VNICl3, sheet by DFT-HSE06 → calculated maximum gap around the Fermi energy 2.531 eV, calculated energy gap between occupied and unoccupied states 2.531 eV
Mo$_{2}$NbSe$_{4}$Te$_{2}$ (Cm, No. 8), freestanding sheet, 1L by rVV10 → workfunction 5.20 eV